Crystal & Space group & Case & Theory & Remark & Result \\
\hline
tetragonal BeAg2SnTe4 & I-42m, No. 121 & Cu substituting for Ag, substitution level 1/8 & LDA & doubtful: the average over energy may be far from the value at the Fermi level itself, and can even change the other way & DOS near EF (about ±0.4 eV) 0.270 states/eV per atom \\
monoclinic Si2C & Cm, No. 8 & N substituting for C (site 3 of 4), 8.33% N doping & HISS & - & DOS near EF (about ±0.4 eV) 0.077 states/eV per atom \\
NiAs-type TiSe & P63/mmc & Pd substituting for Ti, 1 in 18 & HSE06 & - & DOS near EF (about ±0.4 eV) 0.477 states/eV per atom \\
trigonal Sr3AuIn3Ge2 & P31m, No. 157 & neutral Sr vacancy, simulation box of 27 atoms & PBEsol & - & DOS near EF (about ±0.4 eV) 0.395 states/eV per atom \\
orthorhombic Ca2Ag4Al5 & Fmmm, No. 69 & neutral Ca self-interstitial, simulation box of 33 atoms & r2SCAN+D3(BJ)-ATM & - & DOS near EF (about ±0.4 eV) 0.317 states/eV per atom \\
hexagonal Fe5Ge3 & P63/mcm, No. 193 & Co substituting for Fe (8-fold site), substitution level 1/20 & HSE06 & - & DOS near EF (about ±0.4 eV) 0.331 states/eV per atom; spin polarization P close to the Fermi level -21.86 %; max. atomic spin moment ms 3.199 μ_B \\
tetragonal Ti2Nb2CN3 & P4mm, No. 99 & - & r2SCAN+SOC & - & DOS near EF (about ±0.4 eV) 0.428 states/eV per atom \\
monoclinic Sc6AsS5 & C2/m, No. 12 & - & r2SCAN+SOC & - & DOS near EF (about ±0.4 eV) 0.492 states/eV per atom \\
monoclinic TiVMo2N4 & P2/m, No. 10 & - & PBEsol & - & DOS near EF (about ±0.4 eV) 0.404 states/eV per atom \\
Co7Al & Fm-3m & neutral Al vacancy, 32-atom cell & LDA & - & DOS near EF (about ±0.4 eV) 1.507 states/eV per atom; spin polarization P close to the Fermi level -50.47 %; M_tot per cell 39.7 μ_B; max. atomic spin moment ms 1.528 μ_B \\
orthorhombic Ba2Pt3CuGe4 & C222, No. 21 & Ni substituting for Pt (4-fold site), substitution level 1/9 & r2SCAN+rVV10 & - & DOS near EF (about ±0.4 eV) 0.482 states/eV per atom \\
orthorhombic CuCoNiS4 & Imma, No. 74 & neutral Cu vacancy, simulation box of 28 atoms & optB88-vdW & - & DOS near EF (about ±0.4 eV) 0.476 states/eV per atom \\
tetragonal Sc5Se4 & I4/m, No. 87 & - & rev-vdW-DF2 & - & DOS near EF (about ±0.4 eV) 0.851 states/eV per atom \\
hexagonal Pt2Sn3 & P63/mmc, No. 194 & W substituting for Sn (10-fold site), 16.7% W doping & mBEEF & - & DOS near EF (about ±0.4 eV) 0.452 states/eV per atom \\
tetragonal La2Ir4AlSn3 & P-4m2, No. 115 & neutral H interstitial, simulation box of 30 atoms & r2SCAN & - & DOS near EF (about ±0.4 eV) 0.535 states/eV per atom \\
L12 PtCu3 & - & Ti substituting for Pt, substitution level 1/8 & PBEsol & - & DOS near EF (about ±0.4 eV) 0.470 states/eV per atom \\